Simulation summary

According to r²SCAN, CaMn2C2 (Fddd) has a reflectance (450 nm) of 37 %, a reflectance (550 nm) of 40 %, a reflectance (633 nm) of 43 % and a reflectance (650 nm) of 44 %. At the r²SCAN level, La₃Ir₈Sn (R3m, rhombohedral) shows a reflectance (450 nm) of 55 %, a reflectance (550 nm) of 63 %, a reflectance (633 nm) of 67 % and a reflectance (650 nm) of 68 %. According to r²SCAN, chromium germanium carbide MAX phase (P6₃/mmc, hexagonal) has a reflectance (450 nm) of 50 %, a reflectance (550 nm) of 47 %, a reflectance (633 nm) of 52 % and a reflectance (650 nm) of 53 %. At the r²SCAN level, Pt₄Cu₃Ge (I4/mmm, tetragonal) shows a reflectance (450 nm) of 56 %, a reflectance (550 nm) of 56 %, a reflectance (633 nm) of 58 % and a reflectance (650 nm) of 58 %. At the r2SCAN+rVV10 level, SrCa₂SnN (P4/mmm, tetragonal) shows a reflectance (450 nm) of 26 %, a reflectance (550 nm) of 18 %, a reflectance (633 nm) of 14 % and a reflectance (650 nm) of 18 %. According to r²SCAN, Nb₂Fe₃Al (P6₃/mmc, hexagonal) has a reflectance (450 nm) of 56 %, a reflectance (550 nm) of 56 %, a reflectance (633 nm) of 59 % and a reflectance (650 nm) of 59 %. At the r²SCAN level, Ta2V3Al (R-3m) shows a reflectance (450 nm) of 55 %, a reflectance (550 nm) of 59 %, a reflectance (633 nm) of 59 % and a reflectance (650 nm) of 59 %. According to r²SCAN, Nb2CoAu (P4/mmm) has a reflectance (450 nm) of 57 %, a reflectance (550 nm) of 57 %, a reflectance (633 nm) of 60 % and a reflectance (650 nm) of 60 %. According to r²SCAN, HfTaN₂ (Pbcm, orthorhombic) has a reflectance (450 nm) of 37 %, a reflectance (550 nm) of 34 %, a reflectance (633 nm) of 33 % and a reflectance (650 nm) of 40 %. According to r²SCAN, Li2NiPdH6 (Fm-3m) has a reflectance (450 nm) of 74 %, a reflectance (550 nm) of 67 %, a reflectance (633 nm) of 49 % and a reflectance (650 nm) of 48 %. According to r²SCAN, ScCoNiAl (F4̄3m, cubic) has a reflectance (450 nm) of 42 %, a reflectance (550 nm) of 50 %, a reflectance (633 nm) of 51 % and a reflectance (650 nm) of 51 %. At the r²SCAN level, ScMg2Au (P4mm) shows a reflectance (450 nm) of 56 %, a reflectance (550 nm) of 58 %, a reflectance (633 nm) of 66 % and a reflectance (650 nm) of 67 %. According to r²SCAN, Ru₂Si (Pnma, orthorhombic) has a reflectance (450 nm) of 59 %, a reflectance (550 nm) of 59 %, a reflectance (633 nm) of 61 % and a reflectance (650 nm) of 61 %. At the r²SCAN level, NbVMo (I4mm) shows a reflectance (450 nm) of 59 %, a reflectance (550 nm) of 61 %, a reflectance (633 nm) of 62 % and a reflectance (650 nm) of 62 %. At the r²SCAN level, FeNi4Ir (Cmmm) shows a reflectance (450 nm) of 64 %, a reflectance (550 nm) of 66 %, a reflectance (633 nm) of 67 % and a reflectance (650 nm) of 68 %. At the r²SCAN level, La₂Au₄AlGe₃ (P4̄m2, tetragonal) shows a reflectance (450 nm) of 51 %, a reflectance (550 nm) of 54 %, a reflectance (633 nm) of 52 % and a reflectance (650 nm) of 52 %. According to r²SCAN, MgAg3Al2 (P4/mmm) has a reflectance (450 nm) of 74 %, a reflectance (550 nm) of 69 %, a reflectance (633 nm) of 71 % and a reflectance (650 nm) of 71 %. At the r²SCAN level, Mo₃CrGa₂C₂ (P3m1, trigonal) shows a reflectance (450 nm) of 46 %, a reflectance (550 nm) of 48 %, a reflectance (633 nm) of 51 % and a reflectance (650 nm) of 52 %. According to r²SCAN, Ba₂CuAl₄Si₃ (P4̄m2, tetragonal) has a reflectance (450 nm) of 55 %, a reflectance (550 nm) of 52 %, a reflectance (633 nm) of 53 % and a reflectance (650 nm) of 53 %. According to r²SCAN, CsCl-type PrZn has a reflectance (450 nm) of 54 %, a reflectance (550 nm) of 55 %, a reflectance (633 nm) of 56 % and a reflectance (650 nm) of 57 %. At the r²SCAN level, Ba2AuGe3 (Fmmm) shows a reflectance (450 nm) of 39 %, a reflectance (550 nm) of 43 %, a reflectance (633 nm) of 44 % and a reflectance (650 nm) of 44 %. According to r²SCAN, Pt₂SbAs (P3m1, trigonal) has a reflectance (450 nm) of 62 %, a reflectance (550 nm) of 65 %, a reflectance (633 nm) of 59 % and a reflectance (650 nm) of 58 %. At the r²SCAN level, Ni (nickel) (I4/mmm, tetragonal) shows a reflectance (450 nm) of 70 %, a reflectance (550 nm) of 65 %, a reflectance (633 nm) of 68 % and a reflectance (650 nm) of 69 %. According to r²SCAN, TiPd₂In₂ (Pmmn, orthorhombic) has a reflectance (450 nm) of 51 %, a reflectance (550 nm) of 54 %, a reflectance (633 nm) of 57 % and a reflectance (650 nm) of 57 %. According to r²SCAN, YNi₄CuSn₂ (R3̄m, rhombohedral) has a reflectance (450 nm) of 50 %, a reflectance (550 nm) of 58 %, a reflectance (633 nm) of 57 % and a reflectance (650 nm) of 58 %. At the r²SCAN level, DyNiGa₂ (Cmcm, orthorhombic) shows a reflectance (450 nm) of 46 %, a reflectance (550 nm) of 51 %, a reflectance (633 nm) of 61 % and a reflectance (650 nm) of 62 %. At the r²SCAN level, Y₃Ag₅Al₆ (Immm, orthorhombic) shows a reflectance (450 nm) of 52 %, a reflectance (550 nm) of 58 %, a reflectance (633 nm) of 62 % and a reflectance (650 nm) of 62 %. According to r²SCAN, YFe2B2C (I4/mmm) has a reflectance (450 nm) of 50 %, a reflectance (550 nm) of 54 %, a reflectance (633 nm) of 52 % and a reflectance (650 nm) of 51 %. According to r²SCAN, Li₃NdBi₂ (P3̄m1, trigonal) has a reflectance (450 nm) of 44 %, a reflectance (550 nm) of 39 %, a reflectance (633 nm) of 44 % and a reflectance (650 nm) of 45 %. At the r²SCAN level, Zr₄SnC₂ (Cmcm, orthorhombic) shows a reflectance (450 nm) of 46 %, a reflectance (550 nm) of 44 %, a reflectance (633 nm) of 43 % and a reflectance (650 nm) of 43 %. At the r²SCAN level, MgRuIn₄ (I4/mcm, tetragonal) shows a reflectance (450 nm) of 52 %, a reflectance (550 nm) of 53 %, a reflectance (633 nm) of 50 % and a reflectance (650 nm) of 52 %. According to r²SCAN, MgTaN₂ (P4/mmm, tetragonal) has a reflectance (450 nm) of 12 %, a reflectance (550 nm) of 58 %, a reflectance (633 nm) of 81 % and a reflectance (650 nm) of 85 %.